DFT-PBEsol run on cubic Sr₂UMgO₆ in Fm3̄m, No. 225 finished: formation energy from the elements = -3.05 eV per atom
PET-MAD-S 1.6 (machine-learned potential) run on rhombohedral ordered Cd₀.₆₂₅Hg₀.₃₇₅Se₀.₇₅Te₀.₂₅ in R3m, No. 160 finished: formation energy from the elements = -0.52 eV per atom
PET-OMat-S (machine-learned potential) run on rhombohedral Ca₂CuRh₃ in R3̄m, No. 166 finished: formation energy from the elements = -0.37 eV per atom
rVV10 run on orthorhombic CSe₂ (carbon diselenide) in Pbcn, No. 60 finished: formation energy from the elements = 0.67 eV per atom
PET-MAD-S 1.6 (machine-learned potential) run on rhombohedral Mg₂PbZn₂Te₅ in R3m, No. 160 finished: formation energy from the elements = -0.70 eV per atom
PET-OMat-S (machine-learned potential) run on cubic Rb₂WBr₆ in Fm3̄m, No. 225 finished: formation energy from the elements = -1.21 eV per atom [observed: formation enthalpy = -1106 kJ/mol (single crystal, 298 K)]
DFT-HSE06 run on orthorhombic ReFe₂Si₃ in Cmmm, No. 65 (remark: doubtful: it includes the strain energy of another functional's geometry) finished: formation energy from the elements = -0.02 eV per atom
DFT-PBEsol run on orthorhombic PbNb₆S₁₆ in Amm2, No. 38 finished: formation energy from the elements = -0.68 eV per atom
BLYP run on orthorhombic ordered Ba₀.₅Sr₁.₅Pb₂Bi₂S in Amm2, No. 38 (remark: doubtful: it includes the strain energy of another functional's geometry) finished: formation energy from the elements = -0.60 eV per atom
DFT-PBEsol run on hexagonal U₂Zr in P6/mmm, No. 191 finished: formation energy from the elements = 0.12 eV per atom
DFT-PBEsol run on TiNb2Si2C5 in P3m1 finished: formation energy from the elements = 0.03 eV per atom
DFT-HSE06 run on tetragonal Bi₃O₄Cl in P4/mmm, No. 123 finished: formation energy from the elements = -1.21 eV per atom
optPBE-vdW run on RhNi6Cu in P4/mmm (remark: doubtful: it includes the strain energy of another functional's geometry) finished: formation energy from the elements = 0.04 eV per atom
r2SCAN+D3(BJ) run on trigonal TaNb₂S₃Se₃ in P3m1, No. 156 finished: formation energy from the elements = -1.09 eV per atom
rSCAN run on K3Au2Br5 in I4/mmm (remark: doubtful: it includes the strain energy of another functional's geometry) finished: formation energy from the elements = -1.11 eV per atom
DFT-r2SCAN run on tetragonal ScTiRh₂ in P4/mmm, No. 123 finished: formation energy from the elements = -0.94 eV per atom